Relaxed structures from a DFT study of the As vacancy at the Ga core of the Lomer edge dislocation in GaAs (F-43m)

They can include metastable forms and reference structures, such as a clean host or a free molecule. Learned potentials proposed many of the starting structures, and made any amorphous part.

The defect in the dipole's cell (As279Ga280, charge +3), relaxed in r2SCAN:
559
Lattice="19.9079 -20.1493 -2.0116 19.9108 20.1493 1.9971 0 0 16.0337" pbc="T T T"
Ga 19.95 -18.007 0
As 22.064 -16.573 -0.008
As 18.077 -16.509 -0.007
Ga 20.447 -12.256 -0.006
Ga 24.449 -12.294 -0.005
Ga 16.544 -12.135 -0.01
Ga 12.634 -11.978 -0.012
As 26.517 -10.887 0
As 18.538 -10.759 -0.009
As 22.465 -10.828 -0.005
As 10.616 -10.673 -0.016
As 14.634 -10.667 -0.013
Ga 8.606 -6.699 -0.019
Ga 12.601 -6.67 -0.015
Ga 16.515 -6.573 -0.013
Ga 20.386 -6.49 -0.006
Ga 24.387 -6.475 -0.004
Ga 28.468 -6.379 -0.003
Ga 32.568 -6.381 -0.005
As 10.586 -5.372 -0.022
As 6.724 -5.214 -0.02
As 14.509 -5.225 -0.017
As 18.369 -5.047 -0.007
As 22.327 -5.034 -0.006
As 26.359 -4.978 -0.006
As 34.677 -4.982 -0.008
As 30.519 -4.857 -0.006
Ga 12.503 -1.46 -0.015
Ga 4.857 -1.277 0.003
Ga 1.437 -0.796 0.004
Ga 15.788 -0.847 -0.004
Ga 19.73 -0.754 -0.006
Ga 23.745 -0.702 -0.008
Ga 37.287 -0.712 -0.012
Ga 27.827 -0.62 -0.01
Ga 33.216 -0.622 -0.011
As 8.745 -2.212 1.779
Ga 10.501 -3.912 1.859
Ga 6.892 -3.8 1.935
As 19.535 -19.401 2.002
Ga 18.29 -15.093 1.998
Ga 22.262 -15.148 2.003
As 24.356 -13.752 1.998
As 20.334 -13.679 1.997
As 16.476 -13.512 1.995
Ga 18.539 -9.367 1.995
Ga 22.467 -9.379 2
Ga 26.505 -9.394 2.005
Ga 30.523 -9.396 2.007
Ga 10.613 -9.334 1.986
Ga 14.623 -9.324 1.992
As 8.602 -8.018 1.991
As 12.613 -8.002 1.987
As 16.582 -7.936 1.993
As 20.481 -7.911 1.999
As 24.469 -7.936 2.001
As 28.511 -7.877 2.003
Ga 14.437 -3.9 2.005
Ga 18.191 -3.646 2.002
Ga 22.148 -3.606 2
Ga 26.228 -3.524 1.999
Ga 34.802 -3.529 1.996
Ga 30.516 -3.364 1.998
As 16.132 -2.223 2.011
As 20.064 -2.154 2.001
As 24.068 -2.12 1.998
As 36.962 -2.124 1.995
As 28.225 -2.024 1.996
As 32.813 -2.024 1.994
Ga 4.058 2.068 2.049
Ga 17.206 2.102 2.01
Ga 21.208 2.144 1.998
Ga 25.139 2.205 1.994
Ga 35.922 2.206 1.991
Ga 28.797 2.684 1.989
Ga 32.263 2.684 1.989
As 6.272 3.449 1.99
As 15.021 3.492 2.01
As 19.115 3.59 1.999
As 23.079 3.639 1.994
As 26.775 3.935 1.989
As 34.286 3.937 1.988
As 30.53 4.281 1.987
Ga 8.61 7.734 2.017
Ga 12.636 7.737 2.013
Ga 16.709 7.864 2.003
Ga 20.705 7.899 1.995
Ga 24.598 8.005 1.989
Ga 28.512 8.168 1.985
As 10.62 9.249 2.012
As 14.632 9.266 2.007
As 18.685 9.328 2
As 22.613 9.397 1.99
As 26.505 9.47 1.984
Ga 20.728 13.634 1.997
Ga 24.627 13.581 1.987
Ga 16.737 13.666 2.003
As 18.796 15.103 2
As 22.739 15.068 1.996
As 12.442 -2.556 2.075
As 5.005 -2.343 2.123
Ga 13.12 1.921 2.073
As 10.704 3.199 2.056
Ga 8.368 2.221 2.37
As 10.561 -5.252 3.91
Ga 9.406 -1.193 3.948
Ga 19.938 -18.001 4.009
As 22.037 -16.562 4.01
As 18.067 -16.506 4.004
Ga 20.444 -12.256 4.004
Ga 24.444 -12.292 4.013
Ga 16.544 -12.136 3.999
Ga 12.631 -11.976 3.995
As 26.512 -10.884 4.013
As 18.536 -10.757 4.001
As 22.462 -10.827 4.004
As 10.616 -10.669 3.992
As 14.634 -10.669 3.994
Ga 8.635 -6.654 3.978
Ga 12.55 -6.609 3.952
Ga 16.515 -6.577 4.001
Ga 20.387 -6.493 4.006
Ga 24.387 -6.477 4.007
Ga 28.467 -6.381 4.008
Ga 32.57 -6.381 4.006
As 6.753 -5.172 3.951
As 14.512 -5.234 4.01
As 18.369 -5.05 4.007
As 22.328 -5.036 4.005
As 26.359 -4.979 4.004
As 34.679 -4.981 4.002
As 30.52 -4.857 4.003
Ga 11.837 -1.179 4.039
Ga 1.492 -0.763 4.02
Ga 5.495 -0.802 4.039
Ga 15.725 -0.83 4.02
Ga 19.718 -0.749 4.005
Ga 23.743 -0.702 4.002
Ga 37.3 -0.704 3.998
Ga 27.827 -0.621 4
Ga 33.22 -0.622 3.998
As 13.523 0.532 4.042
As 7.753 0.554 4.041
As 3.636 0.7 4.041
As 17.579 0.699 4.008
As 21.601 0.746 4.002
As 25.632 0.818 3.999
As 35.419 0.821 3.995
As 29.285 1.347 3.994
As 31.77 1.349 3.994
Ga 6.425 4.919 4.041
Ga 14.848 4.926 4.023
Ga 18.896 5.012 4.006
Ga 22.859 5.053 3.999
Ga 26.685 5.305 3.993
Ga 34.374 5.308 3.993
Ga 30.53 5.578 3.991
As 8.59 6.234 4.031
As 12.678 6.243 4.028
As 16.806 6.417 4.01
As 20.822 6.479 4
As 24.671 6.632 3.993
As 28.52 6.838 3.99
As 32.538 6.841 3.989
Ga 14.632 10.755 4.013
Ga 18.671 10.766 4.006
Ga 22.606 10.786 3.995
Ga 26.512 10.808 3.989
As 16.667 12.211 4.009
As 20.653 12.229 4.006
As 24.565 12.218 3.987
As 12.625 12.272 4.013
Ga 22.857 16.412 4.044
Ga 18.958 16.525 4.008
As 21.044 17.972 4.018
Ga 10.645 4.715 4.089
As 8.78 -2.478 5.944
As 19.543 -19.402 6.01
Ga 18.285 -15.089 6.009
Ga 22.253 -15.14 6.017
As 20.326 -13.673 6.011
As 24.347 -13.744 6.021
As 16.471 -13.508 6.007
Ga 18.538 -9.368 6.008
Ga 22.471 -9.389 6.018
Ga 26.503 -9.397 6.02
Ga 30.522 -9.398 6.019
Ga 10.617 -9.32 5.99
Ga 14.607 -9.304 5.983
As 8.611 -7.997 5.981
As 12.6 -7.969 5.961
As 16.582 -7.936 6.006
As 20.484 -7.917 6.012
As 24.468 -7.938 6.013
As 28.51 -7.879 6.014
Ga 10.599 -4.005 5.974
Ga 6.848 -3.854 5.984
Ga 14.401 -3.854 6.001
Ga 18.185 -3.636 6.009
Ga 22.147 -3.603 6.008
Ga 26.228 -3.523 6.007
Ga 34.814 -3.524 6.005
Ga 30.519 -3.363 6.006
As 12.441 -2.511 5.997
As 5.113 -2.22 6.022
As 16.131 -2.219 6.017
As 20.063 -2.152 6.008
As 24.068 -2.12 6.006
As 36.978 -2.121 6.003
As 28.226 -2.024 6.004
As 32.819 -2.024 6.003
Ga 13.073 1.934 6.037
Ga 4.047 2.113 6.043
Ga 17.199 2.103 6.013
Ga 21.205 2.145 6.006
Ga 25.138 2.205 6.003
Ga 35.917 2.208 6
Ga 28.796 2.683 5.998
Ga 32.26 2.685 5.998
As 10.633 3.13 6.042
As 6.242 3.475 6.038
As 15.009 3.478 6.018
As 19.111 3.588 6.008
As 23.077 3.639 6.003
As 26.774 3.935 5.998
As 34.281 3.938 5.998
As 30.528 4.282 5.997
Ga 8.602 7.738 6.04
Ga 12.639 7.74 6.037
Ga 16.71 7.866 6.016
Ga 20.706 7.899 6.005
Ga 24.6 8.005 5.998
Ga 28.514 8.17 5.993
As 10.619 9.249 6.025
As 14.634 9.269 6.021
As 18.687 9.33 6.012
As 22.615 9.396 5.998
As 26.506 9.47 5.994
Ga 20.729 13.631 6.022
Ga 24.66 13.608 5.97
Ga 16.741 13.668 6.014
As 18.801 15.105 6.015
As 22.744 15.056 6.049
Ga 8.208 1.964 6.071
Ga 19.941 -18.001 8.013
As 22.041 -16.567 8.019
As 18.068 -16.507 8.012
Ga 20.445 -12.256 8.019
Ga 24.454 -12.315 8.043
Ga 16.533 -12.121 8.006
Ga 12.631 -11.969 8.002
As 26.515 -10.894 8.026
As 18.536 -10.758 8.013
As 22.471 -10.839 8.028
As 10.618 -10.659 7.997
As 14.623 -10.646 7.998
Ga 8.633 -6.671 7.994
Ga 12.594 -6.663 7.988
Ga 16.505 -6.562 8.005
Ga 20.384 -6.488 8.012
Ga 24.386 -6.474 8.015
Ga 28.469 -6.379 8.015
Ga 32.574 -6.379 8.013
As 10.61 -5.35 7.975
As 6.725 -5.222 7.982
As 14.505 -5.219 8.001
As 18.368 -5.046 8.011
As 22.327 -5.034 8.012
As 26.36 -4.978 8.012
As 34.685 -4.979 8.009
As 30.522 -4.856 8.011
Ga 9.412 -1.208 7.953
Ga 11.844 -1.222 7.994
Ga 5.545 -0.814 8.022
Ga 15.702 -0.816 8.014
Ga 1.521 -0.742 8.022
Ga 19.711 -0.746 8.011
Ga 23.74 -0.701 8.009
Ga 37.308 -0.701 8.006
Ga 27.826 -0.62 8.008
Ga 33.223 -0.62 8.006
As 7.752 0.538 8.04
As 13.497 0.533 8.019
As 3.669 0.693 8.028
As 17.572 0.698 8.012
As 21.598 0.745 8.009
As 25.631 0.818 8.008
As 35.423 0.82 8.004
As 29.285 1.346 8.003
As 31.77 1.348 8.002
Ga 10.623 4.659 8.046
Ga 6.409 4.926 8.046
Ga 14.838 4.92 8.021
Ga 18.894 5.011 8.012
Ga 22.859 5.053 8.007
Ga 26.685 5.307 8.002
Ga 34.371 5.311 8.001
Ga 30.529 5.58 8
As 8.585 6.219 8.036
As 12.658 6.22 8.03
As 16.8 6.411 8.016
As 20.822 6.478 8.008
As 24.671 6.633 8.002
As 28.52 6.841 7.999
As 32.536 6.844 7.998
Ga 14.635 10.756 8.025
Ga 18.674 10.767 8.019
Ga 22.621 10.797 7.994
Ga 26.522 10.824 7.989
As 16.671 12.212 8.02
As 20.659 12.227 8.023
As 24.579 12.234 7.978
As 12.625 12.272 8.023
Ga 18.985 16.54 8.015
Ga 22.956 16.518 8.016
As 21.073 17.992 8.021
As 8.783 -2.517 9.929
As 19.541 -19.404 10.016
Ga 22.271 -15.152 10.028
Ga 18.291 -15.089 10.014
As 20.34 -13.683 10.022
As 16.475 -13.507 10.009
Ga 18.535 -9.363 10.015
Ga 22.466 -9.379 10.021
Ga 26.506 -9.395 10.024
Ga 30.524 -9.398 10.02
Ga 10.617 -9.326 10.004
Ga 14.613 -9.311 10.013
As 8.61 -8.006 10.001
As 12.607 -7.982 10.011
As 16.579 -7.932 10.008
As 20.48 -7.911 10.017
As 24.469 -7.936 10.019
As 28.512 -7.878 10.019
Ga 10.614 -4.02 9.979
Ga 6.836 -3.865 9.983
Ga 14.399 -3.854 10
Ga 18.182 -3.632 10.013
Ga 22.145 -3.602 10.015
Ga 26.228 -3.522 10.015
Ga 34.814 -3.524 10.012
Ga 30.52 -3.362 10.014
As 12.442 -2.509 9.994
As 5.111 -2.223 10.016
As 16.127 -2.215 10.012
As 20.062 -2.151 10.014
As 24.067 -2.12 10.014
As 36.978 -2.12 10.009
As 28.226 -2.023 10.012
As 32.819 -2.023 10.01
Ga 8.204 1.941 10.042
Ga 13.067 1.926 10.013
Ga 4.049 2.102 10.027
Ga 17.195 2.104 10.013
Ga 21.204 2.145 10.013
Ga 25.137 2.206 10.011
Ga 35.918 2.208 10.007
Ga 28.796 2.684 10.007
Ga 32.26 2.685 10.005
As 10.628 3.11 10.038
As 6.246 3.458 10.041
As 15.005 3.473 10.02
As 19.109 3.587 10.015
As 23.077 3.638 10.011
As 26.775 3.936 10.006
As 34.282 3.938 10.005
As 30.528 4.282 10.005
Ga 8.604 7.719 10.042
Ga 12.633 7.725 10.032
Ga 16.708 7.861 10.019
Ga 20.712 7.903 10.009
Ga 24.606 8.013 10.003
Ga 28.517 8.177 9.999
As 10.617 9.24 10.034
As 14.63 9.261 10.026
As 18.685 9.323 10.017
As 22.622 9.404 10
As 26.512 9.482 9.996
Ga 24.641 13.584 9.992
Ga 16.749 13.673 10.021
Ga 20.757 13.665 10.014
As 18.811 15.113 10.018
As 22.778 15.103 10.012
As 24.39 -13.797 10.054
Ga 9.368 -1.239 11.909
Ga 11.803 -1.171 11.941
Ga 19.955 -18.006 12.016
As 22.074 -16.585 12.03
As 18.08 -16.509 12.018
Ga 20.447 -12.255 12.021
Ga 24.447 -12.298 12.026
Ga 16.543 -12.134 12.016
Ga 12.632 -11.975 12.013
As 26.517 -10.89 12.027
As 18.537 -10.757 12.018
As 22.466 -10.829 12.023
As 10.617 -10.667 12.009
As 14.633 -10.666 12.011
Ga 8.633 -6.673 12.006
Ga 12.568 -6.638 12.021
Ga 16.51 -6.571 12.013
Ga 20.383 -6.487 12.019
Ga 24.386 -6.474 12.021
Ga 28.468 -6.378 12.021
Ga 32.57 -6.38 12.019
As 10.581 -5.3 12.025
As 6.728 -5.221 11.992
As 14.506 -5.229 11.996
As 18.366 -5.046 12.015
As 22.327 -5.034 12.019
As 26.36 -4.978 12.019
As 34.679 -4.98 12.015
As 30.52 -4.856 12.018
Ga 1.507 -0.757 12.023
Ga 5.53 -0.803 11.996
Ga 15.705 -0.82 12.008
Ga 19.712 -0.747 12.017
Ga 23.741 -0.701 12.017
Ga 37.303 -0.703 12.013
Ga 27.826 -0.62 12.015
Ga 33.221 -0.621 12.014
As 13.5 0.536 12.013
As 3.655 0.689 12.027
As 17.571 0.698 12.016
As 21.598 0.745 12.017
As 25.631 0.818 12.016
As 35.421 0.821 12.012
As 29.286 1.347 12.011
As 31.77 1.349 12.01
Ga 10.628 4.645 12.031
Ga 14.843 4.921 12.019
Ga 18.897 5.013 12.016
Ga 22.861 5.055 12.013
Ga 26.687 5.309 12.008
Ga 34.374 5.312 12.008
Ga 30.531 5.582 12.007
As 12.661 6.212 12.036
As 16.804 6.412 12.022
As 20.825 6.482 12.014
As 24.673 6.636 12.007
As 28.522 6.844 12.004
As 32.538 6.846 12.004
Ga 14.634 10.754 12.026
Ga 18.672 10.767 12.015
Ga 22.613 10.788 12.009
Ga 26.519 10.819 12.004
As 16.669 12.211 12.022
As 20.656 12.227 12.004
As 24.569 12.22 12
As 12.626 12.272 12.028
Ga 18.988 16.543 12.02
Ga 22.957 16.516 12.012
As 21.076 17.994 12.017
As 7.742 0.528 12.051
Ga 6.461 4.832 12.087
As 8.595 6.198 12.051
As 12.423 -2.542 13.919
As 5.008 -2.342 13.912
As 19.52 -19.398 14.024
Ga 18.293 -15.093 14.022
Ga 22.271 -15.146 14.022
As 24.369 -13.761 14.027
As 20.339 -13.681 14.024
As 16.478 -13.513 14.02
Ga 18.539 -9.366 14.022
Ga 22.468 -9.379 14.025
Ga 26.507 -9.394 14.028
Ga 30.523 -9.396 14.027
Ga 10.614 -9.334 14.016
Ga 14.622 -9.323 14.016
As 8.602 -8.019 14.005
As 12.612 -7.999 14.011
As 16.582 -7.936 14.017
As 20.481 -7.911 14.023
As 24.47 -7.935 14.026
As 28.512 -7.877 14.027
Ga 6.835 -3.884 14.005
Ga 14.424 -3.887 14.001
Ga 18.187 -3.643 14.019
Ga 22.146 -3.605 14.023
Ga 26.227 -3.523 14.023
Ga 34.803 -3.528 14.02
Ga 30.516 -3.363 14.022
As 8.746 -2.419 13.973
As 16.127 -2.22 14.01
As 20.061 -2.153 14.02
As 24.067 -2.12 14.022
As 36.962 -2.124 14.015
As 28.225 -2.024 14.021
As 32.813 -2.024 14.018
Ga 13.066 1.954 13.979
Ga 4.094 2.081 14.015
Ga 17.2 2.105 14.013
Ga 21.207 2.146 14.019
Ga 25.139 2.206 14.019
Ga 35.924 2.208 14.014
Ga 28.798 2.686 14.014
Ga 32.264 2.685 14.013
As 15.014 3.48 14.023
As 19.113 3.59 14.021
As 23.079 3.64 14.018
As 26.776 3.937 14.013
As 34.287 3.938 14.012
As 30.531 4.283 14.011
Ga 8.611 7.729 14.037
Ga 12.637 7.73 14.03
Ga 16.709 7.863 14.025
Ga 20.706 7.9 14.019
Ga 24.599 8.006 14.012
Ga 28.514 8.172 14.01
As 10.621 9.246 14.036
As 14.632 9.264 14.031
As 18.686 9.328 14.022
As 22.615 9.398 14.014
As 26.506 9.472 14.006
Ga 20.728 13.632 14.006
Ga 24.638 13.578 14.009
Ga 16.74 13.669 14.025
As 18.8 15.105 14.019
As 22.742 15.055 13.978
Ga 10.553 -4 14.071
As 10.675 3.103 14.056
As 6.36 3.314 14.121
Ga 8.367 1.704 14.174
Ga 8.579 -0.69 15.723
As 13.556 0.635 16.028
As 3.623 0.715 16.04
As 17.6 0.715 16.028
As 21.606 0.748 16.025
As 25.633 0.818 16.024
As 35.416 0.823 16.019
As 29.286 1.347 16.019
As 31.77 1.35 16.018
Ga 10.638 4.682 16.029
Ga 6.437 4.904 16.021
Ga 14.842 4.921 16.028
Ga 18.895 5.01 16.027
Ga 22.859 5.053 16.023
Ga 26.685 5.306 16.017
Ga 34.376 5.308 16.017
Ga 30.531 5.579 16.016
As 8.596 6.22 16.045
As 12.668 6.227 16.042
As 16.803 6.412 16.031
As 20.822 6.479 16.024
As 24.67 6.633 16.017
As 28.52 6.839 16.014
As 32.539 6.841 16.014
Ga 14.632 10.754 16.034
Ga 18.671 10.766 16.027
Ga 22.607 10.787 16.02
Ga 26.511 10.809 16.012
As 16.667 12.211 16.031
As 20.653 12.229 16.021
As 24.565 12.219 16.015
As 12.625 12.272 16.036
Ga 22.857 16.415 15.985
Ga 18.958 16.526 16.026
As 21.043 17.973 16.015
